Computed values

* interstitial H near SiO2 on polar GaN faces, interface 2: amorphous SiO2 on the (000-1) N-terminated face of GaN, site 3.6 Å into the SiO2, bonded to 1 O at q = +1, to 1 Ga at q = -1: TASK (remark: one site in one model; shallow levels aren't counted; includes a wider rearrangement of the stack) charge state with minimum formation energy at the GaN VBM 1 e, favored charge state under n-type-limit conditions, E_F = E_C of GaN -1 e